First-principles data

Compound  System  Theory  Remark  E_sol(Nb), monoclinic NbON consumed, monoclinic HfO2 released [eV per Nb]  Vacuum-level offset of the doped film minus that of the undoped film (dopant-side face relative to the opposite face) [eV]
a free-standing (100) film of 6 cation layers cut from polar orthorhombic (Pca21) HfO2  polar axis c, 1×2 cell, bare, doped with 1 Nb for Hf and 1 N for O per 51 Å² cell, dopants in the second cation layer  LDA on r²SCAN+rVV10 geometries  not checked against measurements; the doped film is only metastable  0.471  -0.15